compound	space group	functional	refractive index at 589 nm (across c)	refractive index at 589 nm (along c)
TlAgTiF$_6$	P3, no. 143	r²SCAN shifted to the HSE06 gap	1.73	1.70